## the gas-phase dissociative electron attachment e⁻ + SiHF2Br → SiF2Br⁻ + H
r2SCAN-D4//ωB97X-D3(BJ) results
remark: not checked against measurements
thermochemical threshold at 0 K: 1.32 eV

## the gas-phase dissociative ionization e⁻ + IrMe → Ir + CH3⁺ + 2 e⁻
CCSD(T)//ωB97X-D3(BJ) results
remark: not checked against measurements
thermochemical threshold at 0 K: 12.67 eV